transition-state theory on HSE06-D3(BJ)//r²SCAN+rVV10 predicts that the reaction [C4H9S]* + Ru(tmm)(CO)3 → [C4H9S]Ru(tmm)(CO)2* + CO (Ru(tmm)(CO)3 = tricarbonyl(trimethylenemethane)ruthenium) at a full inhibitor layer of butanethiol (bound by BuSH → C4H9S* + H*; 0.7 per nm²) on dried amorphous SiO2, with strained, exposed Si and 1.4 free OH per nm² (1.45 nm² cell, gas at 10 Pa) (remark: not checked against measurements; an unconfirmed saddle; one patch of a glass that a learned potential made; the slab has a lower form; with estimated vibrations) has a log10 of the net rate per site in s⁻¹, ignoring competing reactions (150 °C) of -14.7, a log10 of the net rate per site in s⁻¹, ignoring competing reactions (250 °C) of -12.1 and a log10 of the net rate per site in s⁻¹, ignoring competing reactions (350 °C) of -10.3. optB88-vdW//r²SCAN+rVV10 predicts that the reaction C6H11O* + H* → C6H12O at a full inhibitor layer of 3-hexyne (bound by hexyne + H* → C6H11*; 3.1 per nm²) on TiN(111), with a full layer of O in the places of the next N, and H on one O in three (1.62 nm² cell) (remark: r2SCAN+rVV10 missed its lab check on layers' densities and losses) has an activation barrier of 1.74 eV, a reaction energy (to the adsorbed products) of 1.54 eV, a reaction energy (to the separated products) of 2.64 eV and a desorption energy of the gaseous product of 1.09 eV. transition-state theory on optB88-vdW//r²SCAN+rVV10 gives the reaction C5H9O2* → C5H9O* + O* at a full inhibitor layer of pivalic acid (bound by tBuCOOH → C5H9O2* + ½ H2; 3.4 per nm²) on clean Cu(111) (lateral cell area: 1.48 nm²) (remark: r2SCAN+rVV10 missed its lab check on layers' densities and losses; with estimated vibrations) a Arrhenius activation energy of the forward reaction (250 °C) of 1.81 eV, a log10 of the rate constant of the forward reaction in s⁻¹ (250 °C) of -4.3 and a log10 of the forward rate per site in s⁻¹, ignoring the reverse reaction (250 °C) of -4.3. transition-state theory on HSE06-D3(BJ)//r²SCAN+rVV10 gives tetrakis(dimethylamido)hafnium adsorbed on a full inhibitor layer of (3-aminopropyl)triethoxysilane (bound by APTES + H* → SiC7H18NO2* + C2H6O; 1.7 per nm²), less one molecule per cell, on amorphous HfO2 with 6.7 OH per nm² (1.19 nm² cell, gas at 10 Pa) (remark: not checked against measurements; one patch of a glass that a learned potential made; the reference layer relaxed to a lower form; with estimated vibrations) a log10 of the equilibrium fractional coverage by the intact molecule, ignoring reactions (250 °C) of -3.9.